According to HSE06 + SOC, a ZnCdSe (Zn content 75%)/Zn0.75Cd0.25Se0.875Te0.125 heterostructure, coherently strained to (001)-oriented InP has a conduction-band edge of the second layer above that of the first layer of 0.0298 eV, a valence-band edge of the first layer above that of the second layer of -0.191 eV, a computed energy gap of the first layer of 1.86 eV and a computed energy gap of the second layer of 1.70 eV.
At the r²SCAN+rVV10 level, Fd-3m HfMo2(110) on P-62m NaO(10-10) (remark: this method failed a lab check: work of separation) shows an interfacial work of separation of 5.08 J m-2.
According to r²SCAN with HSE06 band edges, Ag deposited on HfSiO4 (remark: a learned potential made the glass; doubtful) has a φBp of 4.61 eV.
According to r²SCAN+rVV10, the Li (100)/Ir (100) interface has an interfacial work of separation of 3.96 J m-2, a smallest cross-interface atomic separation of 2.64 Å and a contact potential difference Φ(film) − Φ(substrate) of -2.62 eV.
At the r²SCAN level, 211 MAX phase Nb2AlC shows a B0 of 185 GPa. Measurements on it find a bulk modulus of 208 GPa (anvil cell compression).
According to r²SCAN+rVV10 with HSE06 band edges, RbHgF3 (110)/hexagonal MoTe2 (0001) has a valence-band edge of the film above that of the substrate of -1.68 eV and a conduction-band edge of the film above that of the substrate of -0.666 eV.
At the r²SCAN+rVV10 with HSE06 band edges level, I41/a SrWO4(001) on F-43m SiGe(110) shows a valence-band edge of the film above that of the substrate of -4.32 eV and a conduction-band edge of the film above that of the substrate of 0.618 eV.
At the r²SCAN+rVV10 level, the LaRu2 (111)/hexagonal MoS2 (0001) interface (remark: this method failed a lab check: work of separation) shows an interfacial work of separation of 1.33 J m-2.
According to r²SCAN+rVV10 with HSE06 band edges, C2/m TaAs2(100) on C2/c Ta2O5(110), fit 2 (remark: this method failed a lab check: a barrier's change between two metals on one substrate) has a φBn of 1.62 eV and a φBp of 3.07 eV.
According to r²SCAN+rVV10, P63/mmc Mg(0001) on P-4m2 AlInP2(112) [zincblende (110)] (remark: this method failed a lab check: work of separation) has an interfacial work of separation of 1.04 J m-2.
At the r²SCAN+rVV10 with HSE06 band edges level, Cu2ZnGeTe4 (001) contacted by tetragonal YSi2 (001) (remark: this method failed a lab check: a barrier's change between two metals on one substrate) shows a φBn of 0.176 eV and a φBp of 0.213 eV.
According to r²SCAN+rVV10, the CuAl (001)/Li2O (111) interface has a smallest cross-interface atomic separation of 2.10 Å and an interface dipole Δ of 2.65 eV.
At the r²SCAN+rVV10 level, Pnnm Bi2O2S(021) on P-3m1 La2O3(01-11) shows an interfacial work of separation of 0.824 J m-2, a smallest cross-interface atomic separation of 2.27 Å and an interface dipole Δ of 0.860 eV.
At the r²SCAN+rVV10 level, the PbS (100)/Ba2SnO4 (001) interface shows an interfacial work of separation of 0.871 J m-2, a smallest cross-interface atomic separation of 2.72 Å and an interface dipole Δ of 2.03 eV.
According to HSE06 with spin-orbit coupling where it matters, at 300 K, chalcopyrite magnesium silicon arsenide (space group I-42d, No. 122) has a hole density-of-states effective mass (HSE06) of 0.35 m_0.
According to r²SCAN+rVV10 with HSE06 band edges, a WTeSe/MoTeS heterobilayer has a conduction-band edge of the top layer above that of the bottom layer of 0.773 eV.
According to r²SCAN+rVV10 with HSE06 band edges, Im-3m Fe(110) on Pnma CaZrO3(001), fit 2 (remark: this method failed a lab check: a barrier's change between two metals on one substrate) has a φBn of 1.14 eV and a φBp of 4.49 eV.
According to r²SCAN+rVV10, a Ca(OH)2/MoS2 heterobilayer has a binding energy per unit area of 13.9 meV/Å^2, a separation between the two sheets of 2.33 Å and an interface dipole Δ of -0.189 eV.
At the r²SCAN level, zircon (ZrSiO4) shows a lattice mismatch strain on Si(001) (best symmetry-preserving match) of 16.2 %, an area of the smallest cell lattice-matched to silicon (001) to within 2% of 148 Å², an ε_misfit for the best simple lattice match to Si(001) without symmetry breaking of 16.2 % and an epitaxial strain on Si(001) (best simple match) of 16.2 %.
At the r²SCAN+rVV10 level, triclinic Hf3SnO8 (space group P-1, No. 2) (partner: Ag(111), face: (1 1 0)) shows an interfacial adhesion work W_adh with Ag(111) at the r²SCAN+rVV10 level of 0.90 J m-2, a wetting ratio with the silver (111) surface calculated using r2SCAN with the rVV10 van der Waals correction of 0.38 and an interfacial energy γ with the silver (111) surface calculated using r2SCAN+rVV10 of 2.18 J m-2.
At the r²SCAN+rVV10 level, the NiSi (001)/CaO2 (001) interface shows a smallest cross-interface atomic separation of 1.55 Å and an interface dipole Δ of -0.897 eV.
According to r²SCAN+rVV10 with HSE06 band edges, CuScO2 (11-20)/ThOS (001) has a valence-band edge of the film above that of the substrate of 0.560 eV and a conduction-band edge of the film above that of the substrate of 2.37 eV.
At the r²SCAN+rVV10 level, the Sc2O3 (110)–Ir (001) interface (remark: this method failed a lab check: a work of adhesion's change between two substrates) shows an interfacial work of separation of 1.73 J m-2, a work of adhesion (capped at twice the metal surface energy) of 1.73 J m-2 and a Young–Dupré contact angle of 121 °.
According to r²SCAN, monoclinic Er6Al2Ge7 (space group C2/m, No. 12) has a first-step mass gain due to Mg uptake of 4.7 %.
At the HSE level, YMoN3 (space group C2/c) shows a computed smallest direct gap of 3.20 eV.
According to r²SCAN, CdNi deposited on Al2O3 (remark: a learned potential made the glass; this method failed a lab check: effective work function on HfO₂) has an effective work function of the metal on the dielectric of 3.88 eV.
According to r²SCAN+rVV10, the Sb2Te (0001)/LiO (10-10) interface (remark: this method failed a lab check: work of separation) has an interfacial work of separation of 0.223 J m-2.
According to r²SCAN+rVV10 with HSE06 band edges, Rb2PtC2 (10-10)/hexagonal MoS2 (0001) has a valence-band edge of the film above that of the substrate of 1.32 eV and a conduction-band edge of the film above that of the substrate of 1.36 eV.
At the r²SCAN+rVV10 level, the PdF4 (100)/trigonal SiO2 (10-10) interface, fit 2 shows a smallest cross-interface atomic separation of 1.57 Å.
According to r²SCAN+rVV10, the InN (11-20)/AlGaAs2 (100) [zincblende (110)] interface has an interfacial work of separation of 1.57 J m-2, a smallest cross-interface atomic separation of 1.85 Å and an interface dipole Δ of -0.657 eV.
According to r²SCAN+rVV10 with HSE06 band edges, Fm-3m Al(100) on I-42d CuBS2(110) (remark: this method failed a lab check: a barrier's change between two metals on one substrate) has a φBn of 1.32 eV and a φBp of 1.41 eV.
According to r²SCAN+rVV10, the Sn (110)/Sr2Nb5O9 (001) interface has an interfacial work of separation of 1.03 J m-2, a smallest cross-interface atomic separation of 3.37 Å and a contact potential difference Φ(film) − Φ(substrate) of 2.92 eV.